KTlCdF4 (space group I4mm)
functional: DFT-r2SCAN
n(Cd 4d) per atom summed over filled states: 9.9
normalized first moment of the occupied Cd 4d projected density of states about the VBM: -5.40 eV
n(F 2p) per atom summed over filled states: 5.7
normalized first moment of the occupied F 2p projected density of states about the VBM: -2.15 eV

Fe2Rh6Pd (space group C2/m)
functional: DFT-r2SCAN
shortest Fe–Rh bond length: 2.65 Å
nearest-neighbour Rh–Rh distance: 2.65 Å
shortest Rh–Pd bond length: 2.68 Å

ScIr3Al2 (space group P4/mmm)
functional: DFT-r2SCAN
calculated Eg (with SOC): 0.00 eV

ZrVRu (space group Imma)
functional: DFT-r2SCAN
CIE L*: 83
CIELAB a*: 0.00
yellowness (b*): 1
chroma C*: 1

H2Te (space group P21/m)
functional: r2SCAN+rVV10
n(H 1s) per atom summed over filled states: 1.0
occupied H 1s band centre relative to EF: -5.97 eV
n(Te 5s) per atom summed over filled states: 1.9
occupied Te 5s band centre relative to EF: -11.30 eV
n(Te 5p) per atom summed over filled states: 4.0
occupied Te 5p band centre relative to EF: -2.90 eV

Ni6InBi (space group P4/mmm)
functional: DFT-r2SCAN
saturation magnetization: 0.034 T
spin polarization P at the Fermi energy: -52 %

LaCu2Si (space group R-3m)
functional: DFT-r2SCAN
λ at the reflectance dip: 400 nm
R at the reflectance dip: 37 %

SrNiSi2 (space group Cmcm)
functional: DFT-r2SCAN
modulus of rigidity: 56.1 GPa
Young's modulus: 139 GPa
Poisson's ratio: 0.24
theoretical density: 4.61 g cm⁻³
bulk modulus: 88.9 GPa
universal anisotropic index: 0.34

MgCoAs (space group Pnma)
functional: DFT-r2SCAN
average Bader charge of Mg: 1.64 e
average Bader charge of Co: -0.29 e
average Bader charge of As: -1.35 e

Sr5NpN5 (space group C2)
functional: r2SCAN shifted to the HSE06 gap
calculated absorption onset relative to the band gap: 0.04 eV
energy at which direct absorption first reaches 10 per micrometre: 1.64 eV
direct absorption coefficient at 589 nm: 6.1 per μm
η_max of an ideal 0.5 μm thick solar cell (direct transitions only): 30.1 %

BaMg2Rh (space group Cmcm)
functional: DFT-r2SCAN
ρλ figure of merit along the worst transport axis: 24.6 ×10⁻¹⁶ Ω m²

PdTi2Se6 (space group C2/m)
functional: r2SCAN+rVV10
mean atomic volume: 21.9 Å^3/atom